Calculated properties

| formula | case | theory | remark | ΔG° at 25 °C [kJ mol⁻¹] |
|---|---|---|---|---|
| the aqueous conversion of [Ti(SO4)(H2O)5]⁺ (octahedral, doublet, ligand bound by 1 sulfuryl O) to [Ti(HSO4)(OH)(H2O)4]⁺ (octahedral, doublet, ligand bound by 1 sulfuryl O, protonated at sulfuryl O) | balanced by liquid water; ligand, in any protonation state: sulfate | ωB97M-V/SMD//B3LYP-D4 with no outer waters | not checked against measurements | 14.6 |
| the aqueous conversion of [Sc(C4H5O6)(H2O)6]²⁺ (dodecahedral, singlet, ligand bound by 1 alcohol OH and 1 carboxyl O, protonated at alcohol O, carboxyl O and coordinated alcohol O) to [Sc(C4H5O6)(H2O)7]²⁺ (square antiprismatic, singlet, ligand bound by 1 carboxyl O, protonated at alcohol O ×2 and carboxyl O) | balanced by liquid water; ligand, in any protonation state: L-tartrate | ωB97M-V/SMD//B3LYP-D4 with 12 explicit outer waters and a learned potential's vibrations | not checked against measurements; unsure by about 10 kJ/mol | 1.0 |
| aqueous conversion of [Co(C2H3O2)(OH)(H2O)4]⁺ (octahedral, singlet, ligand bound by 1 carboxyl O) to [Co(C2H3O2)(OH)(H2O)3]⁺ (octahedral, quintet, ligand bound by 2 carboxyl O) | balanced by liquid water; ligand, in any protonation state: acetate | LC-ωPBE-D3(BJ)/SMD//B3LYP-D4 with no outer waters | not checked against measurements | 6.0 |
| aqueous conversion of [Ce(C5H7O2)(OH)(H2O)6]²⁺ (tricapped trigonal prismatic, singlet, ligand bound by 2 carbonyl O) to [Ce(C5H7O2)(OH)(H2O)5]²⁺ (dodecahedral, singlet, ligand bound by 2 carbonyl O) | balanced by liquid water; ligand, in any protonation state: acetylacetonate | r²SCAN-D4/SMD//B3LYP-D4 with no outer waters | not checked against measurements | -6.6 |
| aqueous conversion of [Zr(C4H2O4)(OH)2(H2O)2] (distorted octahedral, singlet, ligand bound by 2 carboxyl O) to [Zr(C4H2O4)(OH)2(H2O)5] (square antiprismatic, singlet, ligand bound by 1 carboxyl O) | balanced by liquid water; ligand, in any protonation state: maleate | ωB97M-V/SMD//B3LYP-D4 with no outer waters | not checked against measurements | 42.9 |
| aqueous conversion of [Bi(C2H3N3)2(H2O)6]³⁺ (square antiprismatic, singlet, ligand bound by 2 ring N, protonated at ring N ×2) to [Bi(C2H3N3)2(H2O)5]³⁺ (pentagonal bipyramidal, singlet, ligand bound by 2 ring N, protonated at ring N ×2) | balanced by liquid water; ligand, in any protonation state: 1,2,4-triazole | ωB97M-V/SMD//B3LYP-D4 with no outer waters | not checked against measurements | 5.4 |
| aqueous conversion of [Bi(C2H3O2)(OH)(H2O)4]⁺ (pentagonal pyramidal, singlet, ligand bound by 1 carboxyl O) to [Bi(C2H3O2)(OH)(H2O)2]⁺ (square pyramidal, singlet, ligand bound by 2 carboxyl O) | balanced by liquid water; ligand, in any protonation state: acetate | ωB97M-V/SMD//B3LYP-D4 with no outer waters | not checked against measurements | -11.2 |
| aqueous conversion of [In(CH2N5)2(OH)(H2O)3] (distorted octahedral, singlet, ligand bound by 2 ring N) to [In(CH2N5)(CH3N5)(OH)2(H2O)] (trigonal bipyramidal, singlet, ligand bound by 2 ring N, protonated at ring N) | balanced by liquid water; ligand, in any protonation state: 5-aminotetrazolate | LC-ωPBE-D3(BJ)/SMD//B3LYP-D4 with no outer waters | not checked against measurements | -7.2 |
| the aqueous conversion of [Y(C6H4O2)2(H2O)4]⁻ (dodecahedral, singlet, ligand bound by 4 phenolic O) to [Y(C6H4O2)2(H2O)5]⁻ (dodecahedral, singlet, ligand bound by 3 phenolic O) | balanced by liquid water; ligand, in any protonation state: catecholate | ωB97M-V/SMD//B3LYP-D4 with 12 explicit outer waters and a learned potential's vibrations | not checked against measurements; unsure by about 10 kJ/mol | 18.0 |
| the aqueous conversion of [La(C10H12N2O8)(H2O)3]⁻ (roughly capped square antiprismatic, singlet, ligand bound by 2 amine N and 4 carboxyl O) to [La(C10H12N2O8)(H2O)]⁻ (pentagonal bipyramidal, singlet, ligand bound by 2 amine N and 4 carboxyl O) | balanced by liquid water; ligand, in any protonation state: ethylenediaminetetraacetate | r²SCAN-D4/SMD//B3LYP-D4 with no outer waters | not checked against measurements | -9.0 |
| aqueous conversion of [VO(SO4)(H2O)4] (distorted octahedral, doublet, ligand bound by 1 sulfuryl O) to [VO(SO4)(H2O)2] (square pyramidal, doublet, ligand bound by 2 sulfuryl O) | balanced by liquid water; ligand, in any protonation state: sulfate | LC-ωPBE-D3(BJ)/SMD//B3LYP-D4 with no outer waters | not checked against measurements | -3.8 |
| aqueous conversion of [WOCl2(OH)2(H2O)]⁻ (distorted octahedral, doublet) to [WOCl2(OH)2]⁻ (trigonal bipyramidal, doublet) | any H2O consumed or released counted as liquid water | ωB97M-V/SMD//B3LYP-D4 with no outer waters | not checked against measurements | 3.3 |
| aqueous conversion of [Mn(H3SiO4)(OH)(H2O)4] (octahedral, sextet, ligand bound by 1 O, protonated at O ×3) to [Mn(H3SiO4)(OH)(H2O)2] (tetrahedral, sextet, ligand bound by 1 O, protonated at O ×3) | balanced by liquid water; ligand, in any protonation state: silicate | LC-ωPBE-D3(BJ)/SMD//B3LYP-D4 with no outer waters | not checked against measurements | 2.5 |
| aqueous conversion of [Cd(C5H7O2)(OH)(H2O)2] (distorted trigonal bipyramidal, singlet, ligand bound by 2 carbonyl O) to [Cd(C5H7O2)(OH)(H2O)] (tetrahedral, singlet, ligand bound by 2 carbonyl O) | balanced by liquid water; ligand, in any protonation state: acetylacetonate | PBE0-D3(BJ)/SMD//B3LYP-D4 with no outer waters | not checked against measurements | -4.5 |
| aqueous conversion of [Co(C6H12NO4)(H2O)2]⁺ (distorted octahedral, quartet, ligand bound by 2 alcohol OH, 1 amine N and 1 carboxyl O, protonated at coordinated alcohol O ×2) to [Co(C6H12NO4)(H2O)3]⁺ (octahedral, quartet, ligand bound by 1 alcohol OH, 1 amine N and 1 carboxyl O, protonated at alcohol O and coordinated alcohol O) | balanced by liquid water; ligand, in any protonation state: bicinate | r²SCAN-D4/SMD//B3LYP-D4 with no outer waters | not checked against measurements | 18.6 |
| the aqueous conversion of [Ce(C4H5NO4)(H2O)6]⁺ (tricapped trigonal prismatic, doublet, ligand bound by 1 amine N and 2 carboxyl O) to [Ce(C4H6NO4)(OH)(H2O)6]⁺ (square antiprismatic, doublet, ligand bound by 1 carboxyl O, protonated at amine N) | balanced by liquid water; ligand, in any protonation state: L-aspartate | PBE0-D3(BJ)/SMD//B3LYP-D4 with no outer waters | not checked against measurements | 22.4 |
| aqueous conversion of [La(H3SiO4)2(H2O)6]⁺ (dodecahedral, singlet, ligand bound by 2 O, protonated at O ×6) to [La(H3SiO4)2(H2O)7]⁺ (tricapped trigonal prismatic, singlet, ligand bound by 2 O, protonated at O ×6) | balanced by liquid water; ligand, in any protonation state: silicate | ωB97M-V/SMD//B3LYP-D4 with 12 explicit outer waters and a learned potential's vibrations | not checked against measurements; unsure by about 10 kJ/mol | 8.0 |
| aqueous conversion of [HfF4(H2O)4] (dodecahedral, singlet) to [HfF4(H2O)2] (octahedral, singlet) | any H2O consumed or released counted as liquid water | ωB97M-V/SMD//B3LYP-D4 with no outer waters | not checked against measurements | -26.5 |